Calculated properties

DFT-r2SCAN gives BaSrZr2O6 in Pmm2 (-0.5% uniaxial deformation along [010]) (remark: doubtful) a directionally averaged hole effective mass (harmonic mean) of 1.406 m0.